DFT results

- Sr$_{2}$Mg$_{3}$Au$_{4}$Al (space group P$\bar{4}$m2, #115): DFT (r2SCAN) shortest Mg–Au bond length 2.65 angstrom, shortest Au–Al bond length 2.66 angstrom, shortest Sr–Au bond length 3.43 angstrom